Calculated properties

r2SCAN+rVV10 predicts that an inhibitor layer of 1,2,4-triazole (bound by triazole → C2H2N3* + ½ H2) on bare (100) face of TiN (supercell area 1.78 nm², surface density 0.6 molecules per nm²) has an average nitrogen–titanium distance for the bonds that attach the adsorbate to the surface of 2.21 Å, an average Bader charge on each molecule's largest adsorbed fragment of -0.76 e and a dipole moment change per cell with respect to the uninhibited surface (positive end outward = positive) of -0.64 e Å.
r2SCAN+rVV10 gives a full inhibitor layer of aniline (bound by aniline → C6H6N* + H*) on bare C54-phase TiSi2(001) (supercell area 1.57 nm², surface density 4.5 molecules per nm²) (remark: the full layer is bonded otherwise than a lone molecule; the slab has a lower form) an average nitrogen–titanium distance for the bonds that attach the adsorbate to the surface of 1.97 Å, an average Bader charge on each molecule's largest adsorbed fragment of -0.48 e and a dipole moment change per cell with respect to the uninhibited surface (positive end outward = positive) of -0.07 e Å.